Calculated properties

gaseous MgF, name: magnesium monofluoride / ωB97M-V//ωB97X-D3(BJ) / Mg 3s contribution to the orbital from which the electron is removed in vertical ionisation 81 % / F 2p contribution to the orbital from which the electron is removed in vertical ionisation 5 % / proportion of the orbital vacated on vertical ionisation lying outside the occupied shells of the free atoms 12 % / root-mean-square (RMS) radius of the orbital from which the electron is removed in vertical ionization 1.8 Å